Calculated properties

ωB97X-D3(BJ) run on gaseous WF5(SH)⁺, doublet, cation of: pentafluoro(sulfanyl)tungsten finished: Hirshfeld spin population on the sulfanyl ligand = 0.96